First-principles data

With r2SCAN meta-GGA, we obtain for FeCoNi₆ [No. 123] (remark: metallic, and in good metals electrons carry most of the heat) a Pugh's ratio B/G of 2.10, a compressional wave velocity of 6.22 km s⁻¹, a shear wave velocity of 3.36 km s⁻¹, a Debye sound velocity vD of 3.75 km s⁻¹, a Debye temperature (ΘD) of 505 K and a minimum lattice contribution to the thermal conductivity of 1.5 W/m·K.

Calculations on LaPt₄Zn [No. 216] with r2SCAN meta-GGA yield a partial DOS of La 5d states at EF per eV and La atom of 0.14, a partial DOS of La 4f states at EF per eV and La atom of 0.075, a partial DOS of Pt 5d states at EF per eV and Pt atom of 0.32 and a partial DOS of Zn 3d states at EF per eV and Zn atom of 0.002.

Calculations on Li2Pd(IO3)6 [P3] with r2SCAN meta-GGA yield an E_above_hull of 0.0 meV atom⁻¹, an atomization energy per atom of 2.99 eV/atom, a ρ of 4.95 g/cm³ and an E_form (SOC) of -0.534 eV/atom.

Calculations on SrCrCmZrO6 [R3m] with r2SCAN+U yield a valence-band hole effective mass within the ab plane of 3.6 m_e and a mh* along c of 33 m_e.